{"compound": "low-density a-InGaZnO4 model with ρ = 4.75 g·cm⁻³", "system": "Zn atom (bonded to 4 O; 3.60 Å from the defect) at an O vacancy holding one H (charge +1; as H on metal; the missing O was bonded to 1 In, 1 Ga and 1 Zn; nearest metals In at 2.0 Å, Zn at 2.0 Å, Ga at 3.4 Å, In at 3.6 Å and Zn at 4.1 Å)", "method": "HSE06 on r2SCAN geometries", "remark": "such values missed their lab check; a learned potential made the glass", "quadrupole coupling C_Q of ⁶⁷Zn [MHz]": 18.0}
{"compound": "amorphous multicomponent oxide with In, Ga and Zn cations in a mole ratio of 1:3:2", "system": "Zn atom (bonded to 4 O; 3.87 Å from the defect) at an O vacancy (charge 0; the missing O was bonded to 2 Ga and 1 Zn; nearest metals Ga at 1.6 Å, Ga at 1.7 Å, Zn at 1.8 Å, Ga at 3.7 Å and Zn at 3.9 Å)", "method": "LAK on r2SCAN geometries", "remark": "such values missed their lab check; a learned potential made the glass", "quadrupole coupling C_Q of ⁶⁷Zn [MHz]": 26.2}
{"compound": "amorphous multicomponent oxide with In, Ga and Zn cations in a mole ratio of 1:1:4", "system": "Zn atom (bonded to 4 O; 2.43 Å from the defect) at interstitial H (charge -1; as H on metal; nearest metals Zn at 1.7 Å, Zn at 1.8 Å, Zn at 2.4 Å, Zn at 2.6 Å and Zn at 2.6 Å)", "method": "HSE06 on r2SCAN geometries", "remark": "such values missed their lab check; a learned potential made the glass; usually not the lowest form at this charge; the sign means little, as η is near 1", "quadrupole coupling C_Q of ⁶⁷Zn [MHz]": 15.9}
{"compound": "amorphous Ga-Zn-O with Ga:Zn = 1:2", "system": "Zn atom (bonded to 4 O; 3.71 Å from the defect) at interstitial H (charge -1; as a hydroxyl; nearest metals Zn at 2.3 Å, Zn at 2.4 Å, Ga at 2.6 Å, Ga at 2.6 Å and Ga at 2.9 Å)", "method": "LAK on r2SCAN geometries", "remark": "such values missed their lab check; a learned potential made the glass; metals trap two of the electrons, and in HSE06 such forms are almost never as stable as charge +1", "quadrupole coupling C_Q of ⁶⁷Zn [MHz]": -17.6}
{"compound": "amorphous In-Zn oxide (In:Zn = 1:2)", "system": "Zn atom (bonded to 4 O; 2.72 Å from the defect) at interstitial H (charge +1; as a hydroxyl; nearest metals Zn at 2.4 Å, Zn at 2.6 Å, Zn at 2.6 Å, Zn at 2.6 Å and Zn at 2.7 Å)", "method": "r2SCAN meta-GGA", "remark": "such values missed their lab check; a learned potential made the glass; the structure isn't a minimum in HSE06", "quadrupole coupling C_Q of ⁶⁷Zn [MHz]": -19.3, "field-gradient asymmetry η": 0.39}
{"compound": "amorphous multicomponent oxide with In, Ga and Zn cations in a mole ratio of 1:3:6", "system": "Zn atom (bonded to 4 O; 2.56 Å from the defect) at an O vacancy (charge 0; the missing O was bonded to 1 Ga and 2 Zn; nearest metals Ga at 1.5 Å, Zn at 1.6 Å, Zn at 2.6 Å, Ga at 2.9 Å and Zn at 3.7 Å)", "method": "HSE06 on r2SCAN geometries", "remark": "such values missed their lab check; a learned potential made the glass; includes a lasting rearrangement of the glass", "quadrupole coupling C_Q of ⁶⁷Zn [MHz]": -34.1}
{"compound": "amorphous multicomponent oxide with In, Ga and Zn cations in a mole ratio of 4:2:3", "system": "Zn atom (bonded to 4 O at 1.93 to 2.02 Å), undefected host, quenched structure no. 3", "method": "HSE06 on r2SCAN geometries", "remark": "such values missed their lab check; a learned potential made the glass", "quadrupole coupling C_Q of ⁶⁷Zn [MHz]": 34.2}
{"compound": "amorphous multicomponent oxide with In, Ga and Zn cations in a mole ratio of 2:1:2", "system": "Zn atom (bonded to 4 O; 1.97 Å from the defect) at an O vacancy (charge 0; the missing O was bonded to 2 Ga and 1 Zn; nearest metals Ga at 1.4 Å, Ga at 1.7 Å, Zn at 2.0 Å, Zn at 3.0 Å and In at 3.2 Å)", "method": "LAK on r2SCAN geometries", "remark": "such values missed their lab check; a learned potential made the glass", "quadrupole coupling C_Q of ⁶⁷Zn [MHz]": 17.7}
{"compound": "amorphous multicomponent oxide with In, Ga and Zn cations in a mole ratio of 5:1:6", "system": "Zn atom (bonded to 4 O; 3.67 Å from the defect) at interstitial H (charge -1; as H on metal; nearest metals In at 1.9 Å, In at 2.0 Å, In at 2.2 Å, Zn at 2.9 Å and In at 3.5 Å)", "method": "HSE06 on r2SCAN geometries", "remark": "such values missed their lab check; a learned potential made the glass; usually not the lowest form at this charge; includes a lasting rearrangement of the glass", "quadrupole coupling C_Q of ⁶⁷Zn [MHz]": 15.3}
{"compound": "amorphous Ga-Zn-O with Ga:Zn = 1:1", "system": "Zn atom (bonded to 4 O; 3.76 Å from the defect) at an O vacancy holding two H (charge +2; as one H on metal and a hydroxyl; the missing O was bonded to 2 Ga and 2 Zn; nearest metals Ga at 1.8 Å, Zn at 2.6 Å, Zn at 2.9 Å, Ga at 3.0 Å and Zn at 3.1 Å)", "method": "HSE06 on r2SCAN geometries", "remark": "such values missed their lab check; a learned potential made the glass; the sign means little, as η is near 1", "quadrupole coupling C_Q of ⁶⁷Zn [MHz]": 28.5}
{"compound": "amorphous Ga-Zn-O with Ga:Zn = 1:5", "system": "Zn atom (bonded to 4 O; 3.99 Å from the defect) at an O vacancy (charge +2; the missing O was bonded to 4 Zn; nearest metals Zn at 2.3 Å, Zn at 2.7 Å, Zn at 2.8 Å, Zn at 3.4 Å and Zn at 3.7 Å)", "method": "HSE06 on r2SCAN geometries", "remark": "such values missed their lab check; a learned potential made the glass; the sign means little, as η is near 1", "quadrupole coupling C_Q of ⁶⁷Zn [MHz]": -17.4}
{"compound": "amorphous multicomponent oxide with In, Ga and Zn cations in a mole ratio of 2:3:1", "system": "Zn atom (bonded to 5 O at 1.94 to 2.15 Å), undefected host, quenched structure no. 1", "method": "LAK on r2SCAN geometries", "remark": "such values missed their lab check; a learned potential made the glass", "quadrupole coupling C_Q of ⁶⁷Zn [MHz]": -15.1}
{"compound": "amorphous In-Zn-O with In:Zn = 1:3", "system": "Zn atom (bonded to 4 O; 3.63 Å from the defect) at an O vacancy holding one H (charge +1; as H on metal; the missing O was bonded to 3 In and 1 Zn; nearest metals Zn at 2.0 Å, In at 2.1 Å, In at 2.2 Å, In at 2.7 Å and Zn at 2.8 Å)", "method": "r2SCAN meta-GGA", "remark": "such values missed their lab check; a learned potential made the glass", "quadrupole coupling C_Q of ⁶⁷Zn [MHz]": 15.6, "field-gradient asymmetry η": 0.46}
{"compound": "amorphous multicomponent oxide with In, Ga and Zn cations in a mole ratio of 2:1:1", "system": "Zn atom (bonded to 4 O; 3.98 Å from the defect) at an O vacancy (charge 0; the missing O was bonded to 4 In; nearest metals In at 1.7 Å, In at 1.9 Å, In at 2.4 Å, In at 2.7 Å and In at 3.6 Å)", "method": "HSE06 on r2SCAN geometries", "remark": "such values missed their lab check; a learned potential made the glass", "quadrupole coupling C_Q of ⁶⁷Zn [MHz]": 19.5}
{"compound": "amorphous multicomponent oxide with In, Ga and Zn cations in a mole ratio of 1:1:2", "system": "Zn atom (with a share of the trapped electrons; neighbours O at 1.95, 2.03 and 2.03 Å; nearest metal Zn at 2.40 Å; 1.72 Å from the defect) at an O vacancy (charge 0; the missing O was bonded to 1 In, 1 Ga and 2 Zn; nearest metals Zn at 1.6 Å, Zn at 1.7 Å, In at 2.1 Å, Ga at 2.9 Å and Ga at 3.7 Å)", "method": "HSE06 on r2SCAN geometries", "remark": "such values missed their lab check; a learned potential made the glass; includes a lasting rearrangement of the glass", "quadrupole coupling C_Q of ⁶⁷Zn [MHz]": -9.0, "field-gradient asymmetry η": 0.66}
{"compound": "amorphous In-Zn-O with In:Zn = 1:5", "system": "Zn atom (bonded to 4 O; 3.96 Å from the defect) at an O vacancy holding two H (charge +2; as one H on metal and a hydroxyl; the missing O was bonded to 3 In; nearest metals In at 2.1 Å, In at 2.2 Å, In at 2.9 Å, Zn at 3.5 Å and In at 3.6 Å)", "method": "LAK on r2SCAN geometries", "remark": "such values missed their lab check; a learned potential made the glass", "quadrupole coupling C_Q of ⁶⁷Zn [MHz]": -5.1}